Task: estimate the DFT code (r2SCAN) result for lithium-doped SnS with a dopant concentration of 10^17.5 cm⁻³, grown at 450 °C and anion share 1.
Answer: log10 of the hole concentration in cm⁻³ 19.92, base-10 logarithm of the compensating charge per cubic centimeter 12.23 and supersaturation Δμ -0.565 eV

Task: estimate the VASP (PBEsol with hybrid band edges) result for aluminum-doped 4H-SiC with a doping concentration of 10^19.3 cm⁻³, grown at 1350 °C, an anion share of 0.6 and a hydrogen pressure of 10^−1 bar (remark: hydrogen from H2 or its compound with the anion, whichever gives it the lower chemical potential).
Answer: log10 of the hole concentration in cm⁻³ 16.59, acceptor level EA 0.354 eV, base-10 logarithm of the compensating charge per cubic centimeter 17.16 and supersaturation Δμ 0.266 eV

Q: What does VASP (PBEsol with hybrid band edges) give for beryllium-doped BP with a dopant concentration of 10^19.1 cm⁻³, grown at 1100 °C and anion share 0.7?
A: The log10 of the hole concentration in cm⁻³ is 18.91, the base-10 logarithm of the compensating charge per cubic centimeter is 15.75 and the supersaturation Δμ is 0.240 eV.

Q: What does VASP (PBEsol) give for Al-doped Si (10^19 cm⁻³) grown at 1200 °C?
A: The log10 of the hole concentration in cm⁻³ is 19.00, the acceptor level EA is 0.0310 eV, the log10 of the solubility limit in cm⁻³ is 19.69 and the supersaturation Δμ is -0.212 eV.

Q: What does VASP (PBEsol) give for GaAs, doped with 10^19.18 cm⁻³ Cd, grown at 550 °C with anion share 0.5 and 10^−1 bar of hydrogen, annealed at 450 °C?
A: The log10 of the hole concentration in cm⁻³ is 19.18 and the supersaturation Δμ is 0.0552 eV.

Q: What does VASP (PBEsol with hybrid band edges) give for SnSe, doped with 10^19.9 cm⁻³ Na, grown at 660 °C with anion share 1?
A: The log10 of the hole concentration in cm⁻³ is 19.94, the acceptor level EA is 0.00163 eV, the base-10 logarithm of the compensating charge per cubic centimeter is 16.12, the log10 of the solubility limit in cm⁻³ is 20.37 and the supersaturation Δμ is -0.205 eV.

Task: estimate the HSE (25% exact exchange, 33% in cubic BN) defect energies in mass action result for beryllium-doped BAs with a dopant concentration of 10^18.55 cm⁻³, grown at 900 °C and anion share 1.
Answer: log10 of the hole concentration in cm⁻³ 18.43 and supersaturation Δμ -0.203 eV

Q: What does VASP (PBEsol) give for zinc-doped GaAs with a dopant concentration of 10^19.91 cm⁻³, annealed at 350 °C after growth at 900 °C, an anion share of 0.45 and a hydrogen partial pressure of 10^−3 bar?
A: The log10 of the hole concentration in cm⁻³ is 19.91, the acceptor level EA is 0.0212 eV, the base-10 logarithm of the compensating charge per cubic centimeter is 14.54 and the supersaturation Δμ is -0.450 eV.

Task: estimate the VASP (PBEsol with hybrid band edges) result for ZnTe, doped with 10^17.4 cm⁻³ As, grown at 920 °C with anion share 0.65.
Answer: log10 of the hole concentration in cm⁻³ 17.48, base-10 logarithm of the compensating charge per cubic centimeter 13.76 and supersaturation Δμ -0.608 eV

Q: What does VASP (PBEsol with hybrid band edges) give for beryllium-doped GaAs with a dopant concentration of 10^19 cm⁻³, grown at 875 °C and anion share 0.45?
A: The log10 of the hole concentration in cm⁻³ is 19.00, the base-10 logarithm of the compensating charge per cubic centimeter is 15.28 and the supersaturation Δμ is -0.490 eV.

Task: estimate the HSE (33% exact exchange) defect energies in mass action result for 400 °C-annealed ZnTe with a CdTe content of 10% and phosphorus doping of 10^19.12 cm⁻³ (growth conditions: 1000 °C, anion share 0.33, 10^0 bar hydrogen).
Answer: log10 of the hole concentration in cm⁻³ 19.12, base-10 logarithm of the compensating charge per cubic centimeter 16.74 and supersaturation Δμ -0.163 eV

Task: estimate the DFT code (r2SCAN) result for 350 °C-annealed GaAs with a GaSb content of 3% and beryllium doping of 10^19.87 cm⁻³ (growth conditions: 700 °C, anion share 0.92, 10^−3 bar hydrogen).
Answer: log10 of the hole concentration in cm⁻³ 19.87, acceptor level EA 0.0199 eV and supersaturation Δμ -0.0784 eV

Q: What does HSE (33% exact exchange) defect energies in mass action give for GaAs, doped with 10^18.33 cm⁻³ Mg, grown at 900 °C with anion share 0.42?
A: The log10 of the hole concentration in cm⁻³ is 18.33, the base-10 logarithm of the compensating charge per cubic centimeter is 13.61 and the supersaturation Δμ is -0.297 eV.

Q: What does VASP (PBEsol with hybrid band edges) give for 4H-SiC, doped with 10^18.4 cm⁻³ Al, grown at 2100 °C with anion share 1 and 10^−1 bar of hydrogen, annealed at 1200 °C (remark: hydrogen from H2 or its compound with the anion, whichever gives it the lower chemical potential)?
A: The log10 of the hole concentration in cm⁻³ is 16.16, the base-10 logarithm of the compensating charge per cubic centimeter is 14.85 and the supersaturation Δμ is -1.41 eV.

Task: estimate the VASP (PBEsol with hybrid band edges) result for silicon with gallium and phosphorus concentrations of 10^19.9 and 10^16 cm⁻³ respectively, grown at 1100 °C under a hydrogen partial pressure of 10^−4 bar and post-annealed at 600 °C.
Answer: log10 of the hole concentration in cm⁻³ 19.90, acceptor level EA 0.0431 eV and supersaturation Δμ 0.0107 eV

Task: estimate the DFT code (r2SCAN) result for zinc-doped GaSb with a dopant concentration of 10^20.1 cm⁻³, annealed at 400 °C after growth at 400 °C, an anion share of 0.8 and a hydrogen partial pressure of 10^−1 bar.
Answer: log10 of the hole concentration in cm⁻³ 20.10, acceptor level EA 0.0106 eV, base-10 logarithm of the compensating charge per cubic centimeter 12.53, log10 of the solubility limit in cm⁻³ 20.63 and supersaturation Δμ -0.340 eV